| Compound | Symmetry | System | Functional | Remark | Result |
|---|---|---|---|---|---|
| hexagonal gallium telluride | - | -1.2% uniaxial strain along [1-100] | r2SCAN+D3(BJ) | - | mean lateral strain ε_lat 0.250 % |
| Rh3Al | I4/mmm, tetragonal | on the lattice of Ag3Al | MS-PBEl | - | mean density of states in a window of roughly ±0.2 eV centred on E_F 1.069 states/eV per atom; average Fermi velocity 1.969 10⁵ m/s |
| NaAlSe2 | C2, monoclinic | +2.4% uniaxial strain along [010], other dimensions held | LMBJ | doubtful: the run may have ended in a false, metastable or unconverged electronic or spin state | calculated band-gap energy 4.84 eV |
| VCo | Pm-3m, cubic | - | LDA | - | mean density of states in a window of roughly ±0.2 eV centred on E_F 1.531 states/eV per atom; average Fermi velocity 2.270 10⁵ m/s; degree of spin polarisation around E_F 33.26 %; maximum atom-resolved spin moment 1.087 μ_B |